DFT results

Fe2InSi in P4/mmm, magnetic moments reversed on every other (100) plane by HSE06 hybrid DFT => net magnetic moment 0.00 μB per atom
Fe3SnCd2 in P4/mmm, lattice parameters set to Fe3GaCd2 values by DFT (PBEsol) => net magnetic moment 1.10 μB per atom
CoFe3Ni4 in P4/mmm, +1.5% shear strain between [100] and [001] by SOGGA => net magnetic moment 1.48 μB per atom
FeNi5 in P4/mmm, +3% biaxial strain in the (001) plane by AM05 => net magnetic moment 0.95 μB per atom
VAu4 in C2/m by HSE12s => net magnetic moment 0.00 μB per atom [experimental value: VAu4 (I4/m): saturation moment per atom 0.2 μB (approximate, one of several experimental values)]
C14H26NiO6 in P-1 by PBEsol+SOC => net magnetic moment 0.04 μB per atom
Ti2FeIr2PdZnGa in I212121, under uniaxial strain of +2.4% in the [100] direction by r2SCAN meta-GGA => net magnetic moment 0.06 μB per atom
HfZrCoSi2 in I-4m2 by r2SCAN meta-GGA => net magnetic moment 0.31 μB per atom
Ag3VF7 in Cm by DFT (PBEsol) => net magnetic moment 0.09 μB per atom
UNi2Ge2 in I4/mmm, +3% biaxial strain parallel to (100) by HSE06 hybrid DFT => net magnetic moment 0.00 μB per atom
CsRb3Gd4Te8 in R-3m by DFT (PBEsol) => net magnetic moment 1.75 μB per atom
MnRu2Ga in R-3m by MS-PBEl => net magnetic moment 0.00 μB per atom
GdAgOS in P4/nmm by optB86b-vdW+U => net magnetic moment 1.75 μB per atom
MnSn2 (manganese distannide) in I4/mcm, spiral magnetic structure, 120° turn angle by DFT (PBEsol) => net magnetic moment 0.00 μB per atom
Ti2Ag3 in I4/mmm by SCAN+rVV10 => net magnetic moment 0.43 μB per atom
Pt5Ni4 in C2/m by r2SCAN meta-GGA => net magnetic moment 0.61 μB per atom
Ba6Cu5O15 in R32 by TASK => net magnetic moment 0.27 μB per atom
NpGa3 in P4/mmm, +2.25% strain along the [110] axis, no transverse cell relaxation by r2SCAN meta-GGA (remark: not the ground state) => net magnetic moment 0.00 μB per atom
PrVO3 in Pm-3m by r2SCAN meta-GGA => net magnetic moment 0.80 μB per atom
Fe5Pt4Ni in P4/mmm, under uniaxial strain of -1.5% in the [001] direction by r2SCAN meta-GGA => net magnetic moment 1.79 μB per atom
AlB2-type chromium diboride in P6/mmm by DFT (PBEsol) => net magnetic moment 0.22 μB per atom
CaMg6Pr in P-6m2 by BEEF-vdW => net magnetic moment 0.34 μB per atom
NbCoNiAl in F-43m by SOGGA11 => net magnetic moment 0.19 μB per atom
UGa in P-6m2 by DFT-LDA (remark: doubtful) => net magnetic moment 0.00 μB per atom